Computed values

Within r2SCAN on r2SCAN+rVV10 geometries, a surface O atom (bonded to H and Si; donating an H bond to S; 1.3 Å below the adsorbate-free surface's top heavy atom) beside reacted EtSH (split into C3H8S (with CH3 from the slab, with no bond to the surface) and H (on O)) on α-cristobalite SiO2(101) slab carrying 4.9 OCH3 per nm² of surface (coverage 0.61 per nm²) (remark: other products may be lower) is found to have a Bader charge of O (ground state) of -1.49 e and a Bader charge of O (with the core hole, counting its charge) of -0.87 e.
A vanadium substitutional on Si in NiSi in Pnma was studied in DFT-r2SCAN (remark: not checked against measurements), where its solution energy (against bulk V and bulk Si) equals 1.47 eV.
Within HSE06 (partly with r2SCAN force constants) + T-matrix, Sb_Al in 2H-AlN (charge +2) (remark: not checked against measurements; the defect's scattering is probably a little low; a charged defect's resonance can depend on the cell's size) is found to have a lowest resonant phonon-scattering frequency (sharp or broad, from the scattering phase shifts) of 4.4 THz.
The Ga vacancy at the perfect basal screw dislocation in GaN in P63mc (Burgers vector 1/3⟨11-20⟩, line along ⟨11-20⟩, core structure: shuffle set, in the middle of a six-membered ring, one defect per 12.7 Å of line) was studied in DFT-r2SCAN (remark: this method missed its lab check in Si; the core shifts or is rebuilt, so it depends on the defects' spacing), where its binding energy to the dislocation (positive if they attract, charge -3) equals 2.05 eV.